DFT results

* ordered MgSe<sub>0.5</sub>Te<sub>0.5</sub> (No. 123): DFT-PBEsol bulk modulus B<sub>0</sub> 57 GPa
* stibnite (Sb<sub>2</sub>S<sub>3</sub>): r2SCAN50 computed E<sub>gap</sub> 3.83 eV; vs measured: band gap 1.7 eV (0 K)
* Si<sub>3</sub>C (No. 12): MS1 DOS within ~0.2 eV of E<sub>F</sub> 0.217 states/eV per atom
* YInGe<sub>2</sub>O<sub>7</sub> (No. 5), +2% equibiaxial strain in (001): mTASK computed E<sub>gap</sub> 4.92 eV
* SrPt<sub>2</sub>Al<sub>9</sub> (No. 191): DFT-r2SCAN theoretical density 5.191 g/cm³, average distance from each atom to its closest neighbor 2.615 Å, a-axis lattice constant 8.147 Å, c-axis lattice parameter 4.010 Å, mean bond length between the Pt site and its 9 nearest neighbours 2.570 Å
* wurtzite BAs (No. 186), (10-10) biaxial strain, ε<sub>∥</sub> = +1%, ε<sub>⊥</sub> = 0: GFN1-xTB (tight binding) E<sub>strained</sub> − E<sub>unstrained</sub> 3.270 meV/atom, average in-plane stress (tensile positive) 3.922 GPa
* L11 PtPd (R-3m): DFT-PBEsol DOS within ~0.2 eV of E<sub>F</sub> 1.882 states/eV per atom, average Fermi velocity 3.528 10⁵ m/s, directionally averaged bare plasma frequency 7.746 eV, ħω_p,ab 7.939 eV, free-carrier plasma energy in the c direction 7.344 eV, direction-averaged resistivity scaling figure of merit (ρ<sub>0λ</sub>) 4.145 10⁻¹⁶ Ω m²
* LaPdAs (F-43m): DFT-PBEsol (remark: doubtful) static dielectric constant κ 20.4
* ordered Mg<sub>0.75</sub>Zn<sub>0.25</sub>O (No. 44): mBJ computed smallest direct gap 4.802 eV
* Ga<sub>6</sub>N<sub>3</sub>PAs<sub>2</sub> (No. 157): DFT-HSE06 atomic volume 16.3 A^3/atom
* InScAlN<sub>3</sub> (No. 12): MACE-MPA-0 (machine-learned potential) atomic volume 11.0 A^3/atom
* InAl<sub>5</sub>AsSb<sub>5</sub> (No. 156), +3% equibiaxial strain in (11-20): DFT-PBEsol lowest zone-centre optic mode frequency (negative when imaginary) 30.18 1/cm
* Ba2MgAs2 (Cmc21): DFT-HSE06 computed E<sub>gap</sub> 1.52 eV
* ordered Cs<sub>0.5</sub>Rb<sub>0.5</sub>AuO<sub>2</sub> (No. 38): DFT-r2SCAN (remark: doubtful) harmonic mean of the directional hole effective masses 2.146 m0
* ordered SrS<sub>0.5</sub>Se<sub>0.5</sub> (No. 123), -2.25% equibiaxial strain in (110): RS-DDH computed E<sub>gap</sub> 3.50 eV
* HfTiNbCu (P4mm): mBEEF atomic volume 16.7 A^3/atom